Computed values

crystal, system, theory, remark, result
activated complex through which SiCl4 and Al(CH3)3 exchange ligands in the gas phase to form SiCl3CH3 and Al(CH3)2Cl, on the singlet surface, ωB97X-D3(BJ), -, magnitude of the imaginary vibrational frequency 200 cm-1; Hirshfeld partial charge summed over the first reactant's atoms 0.05 e
transition state of the gas-phase ligand exchange MoH2Cp2 + AlI3 → MoHCp2I + AlHI2, on the singlet surface, ωB97X-D3(BJ), -, magnitude of the imaginary vibrational frequency 307 cm-1; Mo–Al distance for the extra bond between the two reactants 3.55 Å; Mayer bond order for the additional inter-reactant Mo-Al bond 0.13; Hirshfeld partial charge summed over the first reactant's atoms 0.42 e
first-order saddle point along the gas-phase silylation pathway from InF3 + SiH4 to In(SiH3)F2 + HF, on the singlet surface, ωB97X-D3(BJ), -, magnitude of the imaginary vibrational frequency 1272 cm-1; In–H distance for the extra bond between the two reactants 2.00 Å; Mayer bond order for the additional inter-reactant In-H bond 0.14; Hirshfeld partial charge summed over the first reactant's atoms -0.14 e
activated complex through which SiH(CH3)3 and SiH2Cl2 exchange ligands in the gas phase to form SiCl(CH3)3 and SiH3Cl, on the singlet surface, ωB97X-D3(BJ), -, magnitude of the imaginary vibrational frequency 177 cm-1; bond length d_Si–Si of the additional intermolecular bond between the reactants 2.96 Å; Mayer bond index of the additional Si–Si bond between the reactant fragments 0.18; Hirshfeld partial charge summed over the first reactant's atoms 0.21 e
the transition state of the gas-phase ligand exchange AlH(CH3)2 + BCl3 → AlH(CH3)Cl + BCl2CH3, singlet path, ωB97X-D3(BJ), -, magnitude of the imaginary vibrational frequency 290 cm-1; Hirshfeld partial charge summed over the first reactant's atoms -0.11 e
the transition state of the gas-phase reaction Hf(CH3O)3Cp + SiH(NH2)3 → HfH(CH3O)3 + Si(NH2)3(cyclo[CHCHCHCHCH]), singlet path; second reactant: a molecular model of a hydride on nitride; surface modeled: silicon nitride, ωB97X-D3(BJ), "another of the model's groups binds in the highest saddle, which may lie too low", magnitude of the imaginary vibrational frequency 54 cm-1; Hf–Si distance for the extra bond between the two reactants 2.98 Å; Mayer bond order for the additional inter-reactant Hf-Si bond 0.28; Hf–N distance for the extra bond between the two reactants 2.33 Å; Mayer bond order for the additional inter-reactant Hf-N bond 0.42; Hirshfeld partial charge summed over the first reactant's atoms -0.04 e
activated complex through which IrF6 and AlCl3 exchange ligands in the gas phase to form IrClF5 and AlCl2F, quartet path, ωB97X-D3(BJ), -, magnitude of the imaginary vibrational frequency 102 cm-1; F–Al distance for the extra bond between the two reactants 1.96 Å; Mayer bond order for the additional inter-reactant F-Al bond 0.44; Hirshfeld partial charge summed over the first reactant's atoms -0.12 e; total spin population on the atoms of the first reactant 2.01
first-order saddle point along the gas-phase silylation pathway from SiH2Cl2 + Si2H6 to SiH3SiHCl2 + SiH4, on the singlet surface, ωB97X-D3(BJ), -, magnitude of the imaginary vibrational frequency 287 cm-1; bond length d_Si–Si of the additional intermolecular bond between the reactants 2.48 Å; Mayer bond index of the additional Si–Si bond between the reactant fragments 0.51; Hirshfeld partial charge summed over the first reactant's atoms -0.13 e
transition state of the gas-phase abstraction Cu(iPr-amd) + CH3 → Cu(CH3CH(CH2)NC(CH3)NCH(CH3)CH3) + CH4, "doublet path; iPr-amd: N,N'-diisopropylacetamidinate", ωB97X-D3(BJ), -, magnitude of the imaginary vibrational frequency 2067 cm-1; Cu–C distance for the extra bond between the two reactants 2.10 Å; Mayer bond order for the additional inter-reactant Cu-C bond 0.46; Cu–H distance for the extra bond between the two reactants 1.73 Å; Mayer bond order for the additional inter-reactant Cu-H bond 0.24; Hirshfeld partial charge summed over the first reactant's atoms 0.06 e
TS for the gas-phase reaction of HF with Si(OCH3)(OSiH3)3 to give CH3OH and SiF(OSiH3)3, singlet path; second reactant: a molecular model of a methoxy group; surface modeled: silica, ωB97X-D3(BJ), -, magnitude of the imaginary vibrational frequency 380 cm-1; Hirshfeld partial charge summed over the first reactant's atoms -0.06 e
transition state for the gas-phase addition reaction VOCl3 + SiH4 → V(SiH3)(OH)Cl3, on the singlet surface, ωB97X-D3(BJ), -, magnitude of the imaginary vibrational frequency 1488 cm-1; V–H distance for the extra bond between the two reactants 1.77 Å; Mayer bond order for the additional inter-reactant V-H bond 0.26; Hirshfeld partial charge summed over the first reactant's atoms -0.18 e
activated complex through which MoF6 and AlCl3 exchange ligands in the gas phase to form MoClF5 and AlCl2F, reaction step 2 of 2 on the singlet potential energy surface, ωB97X-D3(BJ), -, magnitude of the imaginary vibrational frequency 82 cm-1; Hirshfeld partial charge summed over the first reactant's atoms 0.07 e